According to PBEsol, orthorhombic HfMoSi4 (Cmme, orthorhombic) (same cell size and shape as WMoSi4) (remark: doubtful) has a DOS within ~0.4 eV of EF of 0.293 states/eV per atom.